Compound & System & Theory & Remark & Shortest distance from the molecule's N to the surface's H [Å] & Shortest distance from the molecule's H to the surface's O [Å] & Net Bader charge of the adsorbed molecule [e] \\
\hline
methylated amorphous SiO2 with 2.8 Si-CH3/nm² and 1.4 OH/nm² (model of SiOCH) & aniline adsorbed, A = 1.45 nm² per cell & r2SCAN+rVV10 & one patch of a glass that a learned potential made; the slab may have a lower form & 1.87 & 2.24 & 0.06 \\